Computed values

Calculations on GaInSSe [P-3m1, #164] (+3.6% (0001) biaxial strain) with PBE+D3(BJ) yield an ε_⊥ (normal to the (0001) plane) of -2.379 %.

With rVV10, we obtain for SbB3N4 [Imm2, #44] a ρ of 3.170 g/cm³, a ⟨d_NN⟩ of 1.489 Å, a cell parameter a of 2.645 Å, a cell length b of 13.36 Å, a lattice constant c of 6.235 Å and an average distance from the Sb site to its 3 nearest neighbors of 2.272 Å.

With PBEsol, we obtain for ZrSiC2 [P3m1, #156] (P3m1 site ordering, fraction of unlike pairs = 25%) an energy difference ΔE with respect to the P63mc ordered configuration of -71.89 meV per atom.

Calculations on Pt4Au3Ag2Sn3 [P-3m1] (at 9 GPa) with PET-OMAD-S (machine-learned potential) yield an atomic volume of 16.4 Å3/atom.

With PBE, we obtain for CuKO [I4/mmm, #139] (remark: doubtful) a directionally averaged hole effective mass (harmonic mean) of 4.550 mₑ.

With PBEsol, we obtain for GaSc5N6 [C2/m, #12] a ΔE_f of -1.75 eV atom⁻¹.

With SevenNet-l3i5 (machine-learned potential), we obtain for TiSnPb2O6 [Pmm2, #25] (remark: without LO-TO splitting) a highest-frequency Γ mode without LO–TO splitting of 669 cm⁻¹.

With PET-OMAD-S (machine-learned potential), we obtain for AlB2 [P6/mmm, #191] (+0.75% (10-10) biaxial strain) an atomic volume of 8.6 Å3/atom.

With PET-MAD-S 1.6 (machine-learned potential), we obtain for Zn3Cd3Se2Te4 [P3m1, #156] a Voigt–Reuss–Hill shear modulus of 17.31 GPa, a VRH Young's modulus of 45.94 GPa, a second-order elastic constant C11 of 70.37 GPa, a second-order elastic constant C12 of 29.70 GPa, a second-order elastic constant C13 of 29.43 GPa and a second-order elastic constant C33 of 81.88 GPa.

With r2SCAN+D3(BJ), we obtain for BiNaS2 [R-3m, #166] (-1.6% (0001) biaxial strain) a directionally averaged hole effective mass (harmonic mean) of 1.165 mₑ, a total energy per atom referenced to zero strain of 4.210 meV per atom and a half-trace of the in-plane stress tensor (compression negative) of -1.745 GPa.

Calculations on HfWCSi [R3m] (+1.6% biaxial strain in the (0001) plane, other dimensions held) with r2SCAN yield a ⟨d_NN⟩ of 2.310 Å, a smallest first-neighbour distance of tungsten of 2.182 Å and a longest W–X distance (X = first-shell neighbor) of 2.182 Å.

Calculations on MnFePtCo [P4mm] with PBEsol yield a ΔE_f of -0.04 eV atom⁻¹.

Calculations on Sn4S7Te [R3m, #160] (+1% (0001) biaxial strain) with PBEsol yield an ε_⊥ (normal to the (0001) plane) of -0.501 %.

With rVV10, we obtain for CuZnO2 [P21/m] a ρ of 5.778 g/cm³, a ⟨d_NN⟩ of 1.951 Å, a cell parameter a of 3.536 Å, a cell length b of 4.029 Å, a lattice constant c of 6.513 Å and a lattice angle β of the conventional cell of 94.36 °.

Calculations on MnFe3Ni4 [P2/m] (+1.5% biaxial strain in the (001) plane) with LDA (VWN) yield an average DOS within approximately ±0.2 eV of the Fermi level of 1.031 states/eV per atom, a spin polarisation near the Fermi level of 14.12 % and a highest spin magnetic moment among all atomic sites of 2.482 μ_B.

With PBE+U, we obtain for VP3O9 [Cc, #9] a magnetic moment per atom of 0.15 μB/atom.

With RPBE, we obtain for cubic perovskite YAlO3 [Pm-3m] an electron effective mass of 0.48 mₑ.

With PBE, we obtain for AlAgRhRu [F-43m, #216] a cell parameter a of 6.182 Å, a ρ of 9.524 g/cm³ and a ⟨d_NN⟩ of 2.677 Å.

Calculations on Pb4S3Se [R-3m, #166] (+1.5% shear deformation between [1-100] and [0001]) with PBE yield a total energy per atom referenced to zero strain of 0.808 meV per atom and a shear stress component of 0.620 GPa.

Calculations on InCd3 [Immm, #71] (uniaxially strained by +0.8% along [100]) with PW91 yield an average DOS within approximately ±0.2 eV of the Fermi level of 0.327 states/eV per atom and a mean magnitude of the group velocity on the Fermi surface of 12.11 10⁵ m/s.

Calculations on GaIn7Te4Se4 [Pm, #6] (uniaxially strained by -2% along [100]) with rev-vdW-DF2 yield an atomic volume of 32.2 Å3/atom.

Calculations on ZrSnO3 [Pm-3m, #221] with PBE+U yield an atomic volume of 14.5 Å3/atom.

Calculations on a freestanding sheet of Ni2CdBr6 (uniaxial strain of +2% in the sheet plane, transverse to the shortest primitive vector) with LDA yield an ionization potential (IP) of 6.00 eV.

With LDA, we obtain for MoSnTe4 [P-6m2, #187] a minimum optical phonon frequency ω_min at the Γ point (imaginary modes negative) of 10.94 cm⁻¹.